r2SCAN+U+rVV10 predicts that cesium copper manganese iodide (Cs2CuMnI6) (space group I4/mmm) has an effective density of valence states at 300 K of 4.8e+19 per cm³, a distance to the next valence band of its spin of 0.01 eV and a distance to the valence top of the other spin of 0.03 eV.

r²SCAN gives BaTbPuO6 (space group P-31c) an effective density of valence states at 300 K of 1.2e+20 per cm³, a distance to the next valence band of its spin of 0.07 eV and a distance to the valence top of the other spin of 0.13 eV.

r2SCAN+U predicts that BaHoFe4O7 (space group P1) has an effective density of valence states at 300 K of 8.4e+19 per cm³, a distance to the next valence band of its spin of 0.27 eV and a distance to the valence top of the other spin of 0.23 eV.

r2SCAN+U gives ZnSnVF6 (space group P-31c) an effective density of valence states at 300 K of 9.1e+20 per cm³, a distance to the next valence band of its spin of 0.00 eV and a distance to the valence top of the other spin of 2.27 eV.

r2SCAN+U predicts that lanthanum iron oxide (LaFeO4) (space group I4_1/amd) has an effective density of valence states at 300 K of 2.9e+19 per cm³, a distance to the next valence band of its spin of 0.59 eV and a distance to the valence top of the other spin of 1.05 eV.

r2SCAN+rVV10 gives C14H8CuF4N4O4 (space group P-1) an effective density of valence states at 300 K of 6.8e+20 per cm³, a distance to the next valence band of its spin of 0.27 eV and a distance to the valence top of the other spin of 0.34 eV.

r2SCAN+U predicts that SrFeTeO6 (space group P-31c) has an effective density of valence states at 300 K of 9.6e+19 per cm³, a distance to the next valence band of its spin of 0.00 eV and a distance to the valence top of the other spin of 0.95 eV.

r2SCAN+rVV10 gives barium silver plutonium selenide (BaAgPuSe3) (space group Cmcm) an effective density of valence states at 300 K of 1.2e+19 per cm³, a distance to the next valence band of its spin of 0.28 eV and a distance to the valence top of the other spin of 1.04 eV.